HSE06 predicts that the (111) surface of C₁₂H₁₆AgBF₄N₄O₂ (#81) (top layer half a plane of H, then 2 H, half a plane of C, CN (out of CH₂N), H, C (out of CN) and H, from the bulk band edges) has an EA of 1.0 eV.
HSE06 gives the (010) surface of Rb₂SnAs₂ (#72) (top layer Rb, then As, from the bulk band edges) an EA of 1.6 eV.
HSE06 predicts that the point defect Hᵢ in HgZn₂Se₃ (#9) has a transition level ε(0/1+) measured from the VBM of 1.44 eV and a transition level ε(0/1+) measured down from the CBM of 0.00 eV.
r2SCAN with HSE06 band edges predicts that the point defect Gd(Zr) in zircon (ZrSiO₄) (remark: further charges may be stable) has a non-4f unpaired-electron count for net charge 0 of 1 and a non-4f unpaired-electron count for net charge -1 of 0.00.
HSE06 predicts that the (010) surface of SrV₃O₉ (#20) (top layer 2 O, then 2 V, from the bulk band edges) has a VBM depth below vacuum of 8.8 eV.
r2SCAN+rVV10 with HSE06 band edges predicts that the point defect Te(Ge) in Ag₂GeTeS₂ (#44) has a transition level ε(0/1+) measured from the VBM of 0.04 eV and a transition level ε(0/1+) measured down from the CBM of 0.95 eV.
r²SCAN gives the Ca(Ga)–Ge(Ga) center in β-Ga₂O₃ a pair binding energy for Ca(Ga)⁰ + Ge(Ga)¹⁺ → (Ca(Ga)–Ge(Ga))¹⁺ (positive means attraction) of 0.21 eV and a pair binding energy for Ca(Ga)¹⁻ + Ge(Ga)¹⁺ → (Ca(Ga)–Ge(Ga))⁰ (positive means attraction) of 0.49 eV.
r2SCAN+rVV10 gives the (01-2) surface of C₁₄H₈N₂O₆U (#2) (top layer O, then H) a cleavage energy of 15.5 meV/Å^2 and a directionally averaged tensile surface stress of -0.1 N/m.